Crystal	Symmetry	Functional	Compression modulus [GPa]
TlCuZrS$_3$	Cmcm, orthorhombic	r2SCAN meta-GGA	47
Na7Pr16MnRu7SiO48	P-1	r²SCAN+U	129
Ga$_5$Cr$_7$O$_{17}$	Cmcm, orthorhombic	r²SCAN+U	137
Ba$_2$Sr$_2$Ni$_8$V$_8$O$_{31}$F	P1, triclinic	r²SCAN+U	98
Na2Ti5O11	C2/m	DFT (PBEsol)	150
Pb3CuRu4O14	R-3m	DFT (PBEsol)	171
HfZr$_2$N	Cmc2$_1$, orthorhombic	r2SCAN meta-GGA	139
Hf$_2$ReIr	Fm-3m, cubic	r2SCAN meta-GGA	224
Be$_3$CrO$_6$	P-42$_1$m, tetragonal	r²SCAN+rVV10	74
Ti$_3$O$_4$	I4/mmm, tetragonal	r2SCAN meta-GGA	233
Mn2O3(SeO4)	P-3	r²SCAN+U+rVV10	46
TaAl2Ge	I4/mmm	r2SCAN meta-GGA	143
GaAlSbAs	R3m	r²SCAN+rVV10	63
ZnScGaTiO$_6$	P-1, triclinic	r2SCAN meta-GGA	152
Sr$_2$BiAlO$_6$	Fm-3m, cubic	r2SCAN meta-GGA	156
CrB$_6$O$_{12}$	R-3, rhombohedral	r²SCAN+rVV10	28
CaPb$_3$Ru$_4$O$_{14}$	R-3m, rhombohedral	r2SCAN meta-GGA	153
Bi$_6$UO$_{12}$	R-3, rhombohedral	r2SCAN meta-GGA	55
MgIn$_2$Te$_4$	P-42m, tetragonal	DFT (PBEsol)	27
KAc$_3$GeTe$_3$	I4$_1$32, cubic	r²SCAN+rVV10	40
Cd15Zn16AlPTe31	Cm	r2SCAN meta-GGA	45
CrSiTeO$_8$	C222$_1$, orthorhombic	r2SCAN meta-GGA	23
Lu$_3$Si$_6$N$_{11}$	P4bm, tetragonal	r2SCAN meta-GGA	149
CaYAlTiO$_6$	Pc, monoclinic	r2SCAN meta-GGA	203
Sr2Mg3AgAs4	P3m1	r2SCAN meta-GGA	53
TiVO$_4$	C2/m, monoclinic	r²SCAN+U+rVV10	187
Hf$_6$Ag$_2$Hg$_4$N$_3$	C2/m, monoclinic	r2SCAN meta-GGA	133
Rb2MgSiTe2Se2	P-421m	r²SCAN+rVV10	23
W$_2$Pt$_2$C	P-3m1, trigonal	r2SCAN meta-GGA	272
W$_5$OsSi$_2$	P4mm, tetragonal	DFT-LDA	304
LaRuSi$_3$	I4mm, tetragonal	DFT-LDA	130
Cu$_2$Si$_5$O$_{11}$	P222$_1$, orthorhombic	r²SCAN+U+rVV10	29